DFT results

m-hafnium oxide, F–vacancy complex (F_{O}–V_{O}), first O site 4-coordinate by Hf, mean 2.20 Å, second O site 3-coordinate by Hf, mean 2.08 Å, spin-only moments 1 μB (charge +2) and 0 μB (charge +1), charge +2 in a higher-lying local minimum by r2SCAN (remark: the pair isn't bound at some charges; the host also self-traps holes; such barriers missed their lab check, and real ones can be far lower) -> E_b,p (classical, CC diagram, q = +1 before capture) 0.88 eV, hole capture barrier from Marcus theory (initial charge state +1) 0.81 eV